Computed values

Q: What does rev-vdW-DF2 give for the band of the O-H stretch of hydrogen-bonded OH bonded to two Al (the 2nd highest in wavenumber of 3 such; 3 modes per cell) at the reacting site after the step O-H* + MoF6 → O-MoF5* + HF on hydroxylated α-Al2O3(0001), with 15.3 bridging OH per nm² (1.4 nm² cell) (remark: not checked against measurements; the product may have lower forms)?
A: The infrared intensity per cell for polarization perpendicular to the surface is 81 km/mol.